Simulation summary

compound  case  functional  remark  stable charge with the Fermi level at the VBM of monoclinic HfO2 [e]  stable charge with the Fermi level at the CBM of monoclinic HfO2 [e]
H_i near the m-HfO2(001)/a-SiO2 interface  amorphous SiO2 layer, 0.9 Å away from interface 1, bonded to 1 oxygen when the charge is +1 and to 1 silicon when it is -1  HISS  one site in one model; shallow levels aren't counted  1  -1